Computed values

r²SCAN gives orthorhombic Zr3MoSi2 (zirconium molybdenum silicide) (#42) a calculated Eg of 0.0 eV.
B3PW91 predicts that In3AlSb3As (Cm) has a calculated Eg of 0.9 eV.
WC gives orthorhombic Lu-Ni-Zn compound Lu2NiZn (#38) a calculated Eg of 0.0 eV.
vdW-DF3-opt1 predicts that CdCu2SnTe3Se (Cm) has a calculated Eg of 0.0 eV.
rVV10 predicts that rhombohedral TiMoS4 (titanium molybdenum sulfide) (#160) (-2.4% uniaxial strain along [1-100]) has a calculated Eg of 0.0 eV.
evGW@r2SCAN gives orthorhombic ordered Mg0.75Zn0.25O (#65) (-1% biaxial strain in the (001) plane) a calculated Eg of 7.1 eV.
r²SCAN predicts that rhombohedral ordered GaP0.5Sb0.5 (#160) (+2.4% biaxial strain in the (0001) plane) has a calculated Eg of 0.0 eV.
HSE predicts that tetragonal Br5Cs2ITh (#107) (+1.6% uniaxial strain along [100]) has a calculated Eg of 4.8 eV.